Within PBEsol, PtAl4Si [R-3m] is found to have a volume per atom of 17 Å^3/atom.
Within SevenNet-l3i5 (machine-learned potential), Mn₃SnGe₂ [P6/mmm, no. 191] is found to have a volume per atom of 16 Å^3/atom.
Zn₂SeTe [Pmm2, no. 25] was studied in PET-OMAD-S (machine-learned potential), where its volume per atom equals 25 Å^3/atom.
Within HSE06, Li3WO3F3 [R3] is found to have a volume per atom of 10 Å^3/atom.